DFT results

Crystal & Symmetry & Case & Method & Remark & Calculated band gap [eV] & experimental value \\
\hline
GeLi$_4$S$_6$Si & #8 & - & hybrid DFT (HSE06) & - & 2.39 & - \\
MgCd$_2$Se$_3$ (magnesium cadmium selenide) & #164 & (10$\bar{1}$0) surface plane, 10.3 Å film & N12-SX & - & 1.11 & - \\
ordered Ta$_2$W$_{0.5}$Mo$_{0.5}$(110) slab & #123 & 6.8 Å film & hybrid DFT (HSE06) & - & 0.00 & - \\
alpha-magnesium dichloride & #166 & - & HSE06+D3 & - & 7.05 & band gap 9.2 eV \\
V$_2$WSi$_2$ (vanadium tungsten silicide) & #127 & - & TM & - & 0.00 & - \\
TiTa2Se4 & C2/m & (110) surface, 13.1 Å film & hybrid DFT (HSE06) & doubtful & 0.42 & - \\
HfCuZn intermetallic & #189 & (10$\bar{1}$0) surface plane, 11.7 Å film & hybrid DFT (HSE06) & - & 0.00 & - \\
PbSnCdSe$_3$ (lead tin cadmium selenide) & #5 & - & DFT (PBEsol) & - & 0.00 & - \\
Ba3Sr3ZrO8 & C2/m & - & hybrid DFT (HSE06) & - & 4.35 & - \\
Mg$_2$PdBi intermetallic & #123 & (110) surface plane, 7.0 Å film & hybrid DFT (HSE06) & - & 0.00 & - \\
Hf$_2$MnRh intermetallic & - & (110)-oriented slab, about 9 Å thick, with Fe for the outermost Mn & hybrid DFT (HSE06) & - & 0.00 & - \\
Nb$_3$Al$_2$C (niobium aluminum carbide) & #213 & - & r²SCAN+rVV10 & - & 0.00 & - \\
CrGe & P6/mmm & (10-10) surface, 18.6 Å film & DFT (PBEsol) & - & 0.00 & - \\
Lu$_3$Ru$_2$Ge$_3$ (lutetium ruthenium germanide) & #63 & (010) surface plane, 10.5 Å film & hybrid DFT (HSE06) & - & 0.00 & - \\
O$_6$PbRuTe(11$\bar{2}$0) slab & #149 & 10.5 Å film & DFT (r2SCAN) & - & 0.00 & - \\
L12 Ir$_3$Ta(311) slab & - & 7.0 Å film & DFT (r2SCAN) & - & 0.00 & - \\
CaHgBr$_2$ (calcium mercury bromide) & #166 & (11$\bar{2}$0) surface plane, 6.2 Å film & HISS & - & 4.20 & - \\
GdPt2In & P63/mmc & (10-10) surface, 7.9 Å film & HISS & - & 0.00 & - \\
Mo$_2$RuTe$_4$ (molybdenum ruthenium telluride) & #2 & (100) surface plane, 13.8 Å film & hybrid DFT (HSE06) & - & 0.64 & - \\
Ba$_2$PSbSn & #11 & - & GW (G0W0 from r²SCAN) & - & 0.56 & - \\
CoCuInBi & Pmc21 & - & HISS & - & 0.00 & - \\
MgCdZnTe3 & Imm2 & (010) surface, 4.5 Å film & mTASK & - & 3.43 & - \\
Cs2MgBr4 & I4/mmm & (100) surface, 5.4 Å film & SCAN+rVV10 & - & 4.39 & - \\
HfSnO$_4$ (hafnium tin oxide) & #13 & (001) surface plane, 10.5 Å film & hybrid DFT (HSE06) & - & 4.11 & - \\